clean m-HfO2(001), O atom (bonded to 2 O) of intact adsorbed O3, surface coverage 0.95 nm⁻²; r2SCAN+rVV10 (remark: the surface is metastable, as it has a lower form; at best metastable, as a reacted form is lower; a bond of the surface opens); shortest bond length O-O: 1.32 Å; longest bond length O-O: 1.51 Å; height above the adsorbate-free surface's top heavy atom: 1.4 Å
α-cristobalite SiO2(101) slab with single (Q3) silanols at a coverage of 4.9 nm⁻², O atom (in C10H10LaO3; bonded to 2 O) of the adsorbed product of the step O-La(C5H5)2* + O3 → O-La(C5H5)(C5H5O3)* (earlier: LaCp3 binds at O-H and loses Cp as CpH), surface coverage 0.61 nm⁻²; r2SCAN+rVV10 (remark: the product may have lower forms); shortest bond length O-O: 1.43 Å; longest bond length O-O: 1.46 Å; height above the adsorbate-free surface's top heavy atom: 2.9 Å